Computed values

Task: estimate the DFT (r2SCAN) result for Hg3Mg4O7 (I4/mmm).
Answer: D_calc 7.998 g/cm3, average nearest-neighbour interatomic distance 2.111 Å, lattice constant a 3.193 Å, cell parameter along the c axis 33.02 Å and average of the 6 shortest interatomic distances from the Hg site 2.432 Å

Q: What does B3LYP give for AlBP2 (R3m) (+3.6% shear strain between [1-100] and [0001])?
A: The calculated minimum direct energy gap is 2.855 eV.

Q: What does MACE-MPA-0 (machine-learned potential) give for Au3Ni (P4/mmm) (remark: without LO-TO splitting)?
A: The ω_max(Γ) is 181 cm^-1.

Task: estimate the PET-OMat-S (machine-learned potential) result for Hf3ZrGe4Sb4 (I4mm) (at 3 GPa) (remark: without LO-TO splitting).
Answer: ω_max(Γ) 222 cm^-1

Task: estimate the vdW-DF3-opt1 result for HfPt2SSe5 (P3m1).
Answer: formation energy from the elements -0.7 eV/atom

Q: What does DFT (r2SCAN) give for Cs3RbAg2P2 (Pm) (remark: doubtful)?
A: The mean high-frequency relative permittivity is 5.964 and the directionally averaged long-wavelength refractive index is 2.442.

Task: estimate the PET-OMAD-S (machine-learned potential) result for Tl2CuSbS4 (I-42m) (remark: without LO-TO splitting).
Answer: ω_max(Γ) 323 cm^-1

Q: What does r2SCAN+rVV10 give for MnO6SeSr2 (I4/m) (with the lattice vectors of Sr2MnTeO6)?
A: The maximum atom-resolved spin moment is 2.888 μ_B.